Computed values

beta-Li$_3$O$_4$P, uniaxially strained by +1.6% along [001] | DFT-PBE | harmonic mean of the directional hole effective masses: 3.416 m_0 | elastic strain energy: 0.779 meV per atom | uniaxial stress (tension positive): 1.927 GPa
cubic Ba$_2$CaO$_6$W, -0.8% equibiaxial strain in (001) | DFT-PBEsol (remark: doubtful) | harmonic mean of the directional hole effective masses: 1.672 m_0
IIn, atomically thin sheet, uniaxial strain of -0.5% in the sheet plane, transverse to the shortest primitive vector | GLLB-SC (remark: doubtful) | harmonic mean of the directional hole effective masses: 0.426 m_0
CsCdI2Br [Fmmm] | DFT-PBEsol (remark: doubtful) | harmonic mean of the directional hole effective masses: 1.177 m_0
GaSc3O6 [R3], +2% biaxial strain in the (0001) plane | DFT (r2SCAN) | harmonic mean of the directional hole effective masses: 1.191 m_0 | elastic strain energy: 10.39 meV per atom | mean in-plane normal stress in the tension-positive convention: 7.530 GPa
tetragonal O$_6$PbSrTi$_2$ [P4mm] | DFT-PBEsol | harmonic mean of the directional hole effective masses: 1.493 m_0
rhombohedral Cs$_2$O$_6$SSeZn [R-3m], R-3m site ordering, fraction of unlike pairs = 100% | PBE+D3(BJ) (remark: doubtful) | harmonic mean of the directional hole effective masses: 6.579 m_0
monoclinic Al$_2$Ga$_3$InN$_6$ [Cm], uniaxially strained by +1% along [010] | DFT (r2SCAN) | harmonic mean of the directional hole effective masses: 0.548 m_0 | elastic strain energy: 1.017 meV per atom | uniaxial stress (tension positive): 2.779 GPa